First-principles data

GGA-PBEsol run on Al2InGaP4 (Pm) finished: shear sound speed (polycrystalline) = 3.458 km/s, Θ_D (elastic) = 412.5 K